Computed values

Compound	Space group	Functional	Result
SnPd3Mn	No. 15	DFT (r2SCAN)	average volume of manganese atoms by Bader partitioning 11.4 Å^3; average volume of palladium atoms by Bader partitioning 17.4 Å^3; average volume of tin atoms by Bader partitioning 16.4 Å^3
GaAg2Te3	No. 9	r2SCAN+rVV10	average volume of silver atoms by Bader partitioning 24.5 Å^3; average volume of gallium atoms by Bader partitioning 18.3 Å^3; average volume of tellurium atoms by Bader partitioning 37.9 Å^3
Zn4Ca2Ba	No. 71	DFT (r2SCAN)	average volume of barium atoms by Bader partitioning 28.8 Å^3; average volume of calcium atoms by Bader partitioning 17.4 Å^3; average volume of zinc atoms by Bader partitioning 31.8 Å^3
Sn2TlCl5	No. 140	r2SCAN+rVV10	average volume of thallium atoms by Bader partitioning 29.3 Å^3; average volume of tin atoms by Bader partitioning 21.6 Å^3; average volume of chlorine atoms by Bader partitioning 28.9 Å^3
Ni2Mg4La	No. 65	DFT (r2SCAN)	average volume of lanthanum atoms by Bader partitioning 23.7 Å^3; average volume of magnesium atoms by Bader partitioning 12.3 Å^3; average volume of nickel atoms by Bader partitioning 35.1 Å^3
GaY6Te5	No. 12	r2SCAN+rVV10	average volume of yttrium atoms by Bader partitioning 17.3 Å^3; average volume of gallium atoms by Bader partitioning 36.1 Å^3; average volume of tellurium atoms by Bader partitioning 40.8 Å^3
ordered Hf0.5Zr1.5Co	No. 42	DFT (r2SCAN)	average volume of hafnium atoms by Bader partitioning 18.8 Å^3; average volume of zirconium atoms by Bader partitioning 17.5 Å^3; average volume of cobalt atoms by Bader partitioning 19.7 Å^3
Pd6Nd3Sb5	No. 59	DFT (r2SCAN)	average volume of neodymium atoms by Bader partitioning 20.5 Å^3; average volume of palladium atoms by Bader partitioning 20.2 Å^3; average volume of antimony atoms by Bader partitioning 24.5 Å^3
Pd3Zr2	No. 139	DFT (r2SCAN)	average volume of zirconium atoms by Bader partitioning 13.6 Å^3; average volume of palladium atoms by Bader partitioning 20.6 Å^3
Ba2Pt3NbO12	C2	DFT (r2SCAN)	average volume of barium atoms by Bader partitioning 28.3 Å^3; average volume of platinum atoms by Bader partitioning 11.8 Å^3; average volume of niobium atoms by Bader partitioning 9.0 Å^3; average volume of oxygen atoms by Bader partitioning 13.4 Å^3
Bi3Sc10Te3	No. 189	DFT (r2SCAN)	average volume of scandium atoms by Bader partitioning 14.9 Å^3; average volume of bismuth atoms by Bader partitioning 39.1 Å^3; average volume of tellurium atoms by Bader partitioning 36.9 Å^3
NbRh2Si	No. 123	DFT (r2SCAN)	average volume of rhodium atoms by Bader partitioning 16.5 Å^3; average volume of niobium atoms by Bader partitioning 14.3 Å^3; average volume of silicon atoms by Bader partitioning 8.8 Å^3